CoNi3Si4 (Pmc21), (001)-plane biaxial strain: -3%; SevenNet-l3i5 (machine-learned potential); strain energy 10.92 meV/atom; half-trace of the in-plane stress tensor (compression negative) -4.750 GPa
merenskyite (PdTe2), (10-10)-plane biaxial strain: -3%; r2SCAN+SOC (remark: doubtful); strain energy 11.98 meV/atom